We ran r²SCAN+rVV10 on Ba3SnBr2 (Immm) and found that its ε2 at 3 eV excluding the intraband (Drude) term is 4.5 and its ε2 at 5 eV excluding the intraband (Drude) term is 3.6.
We ran r2SCAN on Ca3Pd9AuB2 (P-3m1) and found that its ε2 at 3 eV excluding the intraband (Drude) term is 8.6 and its ε2 at 5 eV excluding the intraband (Drude) term is 4.4.
We ran r²SCAN+rVV10 on Au4GeBi5 (C2/m) and found that its ε2 at 0.5 eV excluding the intraband (Drude) term is 129, its ε2 at 0.75 eV excluding the intraband (Drude) term is 91, its ε2 at 1 eV excluding the intraband (Drude) term is 58, its ε2 at 1.25 eV excluding the intraband (Drude) term is 47, its ε2 at 1.5 eV excluding the intraband (Drude) term is 37 and its ε2 at 2 eV excluding the intraband (Drude) term is 21.
We ran r2SCAN on SrRh6Bi4 (P-6m2) and found that its ε2 at 3 eV excluding the intraband (Drude) term is 13 and its ε2 at 5 eV excluding the intraband (Drude) term is 7.6.
When W3IrB3 (Cmcm) is calculated with r2SCAN, the ε2 at 0.5 eV excluding the intraband (Drude) term is 80, the ε2 at 0.75 eV excluding the intraband (Drude) term is 60, the ε2 at 1 eV excluding the intraband (Drude) term is 52, the ε2 at 1.25 eV excluding the intraband (Drude) term is 46, the ε2 at 1.5 eV excluding the intraband (Drude) term is 36 and the ε2 at 2 eV excluding the intraband (Drude) term is 30.
We ran r2SCAN on Ba3PdAu3 (Imm2) and found that its ε2 at 3 eV excluding the intraband (Drude) term is 7.1 and its ε2 at 5 eV excluding the intraband (Drude) term is 4.8.
We ran r2SCAN on YbMgGa4 (P-6m2) and found that its ε2 at 3 eV excluding the intraband (Drude) term is 25 and its ε2 at 5 eV excluding the intraband (Drude) term is 6.9.
When La3Cu2In3 (C2/m) is calculated with r2SCAN, the ε2 at 3 eV excluding the intraband (Drude) term is 9.3 and the ε2 at 5 eV excluding the intraband (Drude) term is 7.3.
When CoNiCu2 (R3m) is calculated with r2SCAN, the ε2 at 0.5 eV excluding the intraband (Drude) term is 53, the ε2 at 0.75 eV excluding the intraband (Drude) term is 38, the ε2 at 1 eV excluding the intraband (Drude) term is 38, the ε2 at 1.25 eV excluding the intraband (Drude) term is 27, the ε2 at 1.5 eV excluding the intraband (Drude) term is 25 and the ε2 at 2 eV excluding the intraband (Drude) term is 17.
We ran r2SCAN on NiRh3Ge4 (Pm) and found that its ε2 at 3 eV excluding the intraband (Drude) term is 17 and its ε2 at 5 eV excluding the intraband (Drude) term is 12.
When ScHf3Pd4 (Pm) is calculated with r2SCAN, the ε2 at 3 eV excluding the intraband (Drude) term is 8.9 and the ε2 at 5 eV excluding the intraband (Drude) term is 9.9.
We ran r2SCAN on Sr3MgZn2 (P4/mmm) and found that its ε2 at 0.5 eV excluding the intraband (Drude) term is 74, its ε2 at 0.75 eV excluding the intraband (Drude) term is 32, its ε2 at 1 eV excluding the intraband (Drude) term is 16, its ε2 at 1.25 eV excluding the intraband (Drude) term is 11, its ε2 at 1.5 eV excluding the intraband (Drude) term is 12 and its ε2 at 2 eV excluding the intraband (Drude) term is 9.3.
We ran r2SCAN on HfNiIrGa (F-43m) and found that its ε2 at 3 eV excluding the intraband (Drude) term is 16 and its ε2 at 5 eV excluding the intraband (Drude) term is 16.
When LaNiRhIn (Pmma) is calculated with r2SCAN, the ε2 at 3 eV excluding the intraband (Drude) term is 13 and the ε2 at 5 eV excluding the intraband (Drude) term is 6.9.
We ran r2SCAN on V2Rh9Zn (P4/mmm) and found that its ε2 at 0.5 eV excluding the intraband (Drude) term is 84, its ε2 at 0.75 eV excluding the intraband (Drude) term is 79, its ε2 at 1 eV excluding the intraband (Drude) term is 78, its ε2 at 1.25 eV excluding the intraband (Drude) term is 78, its ε2 at 1.5 eV excluding the intraband (Drude) term is 68 and its ε2 at 2 eV excluding the intraband (Drude) term is 55.
We ran r2SCAN on Y3Cu2Al7 (R-3m) and found that its ε2 at 3 eV excluding the intraband (Drude) term is 17 and its ε2 at 5 eV excluding the intraband (Drude) term is 7.3.